rev-vdW-DF2 run on conversion of adsorbed CHCHC(O)CHC and adsorbed oxygen into adsorbed CCHC(O)CHC and adsorbed OH on Ru(0001) (remark: this method missed its lab check) finished: activation barrier from the separately adsorbed reactants = 1.49 eV
r2SCAN+rVV10//rev-vdW-DF2 run on reaction RhCp(CO)2* + O* → RhCp(CO)* + CO2* on Rh(211) (remark: the same calculation in rev-vdW-DF2 missed its lab check; a bond is so stretched that an adsorbate may be little more than its pieces; the saddle is only one stage's, and another may be higher; the barrier may be far too high, as the path may not begin at the reactant's lowest pose; DFT didn't follow the whole path; the slab's lower magnetic state isn't used) finished: activation barrier from the separately adsorbed reactants = 1.59 eV
r2SCAN+rVV10//rev-vdW-DF2 run on Langmuir–Hinshelwood step MoOCl3* + Si(CH3)3* → MoOCl2* + SiCl(CH3)3* on Mo(110) (remark: the same calculation in rev-vdW-DF2 missed its lab check; only an estimate, as no saddle converged) finished: activation barrier from the separately adsorbed reactants = 1.98 eV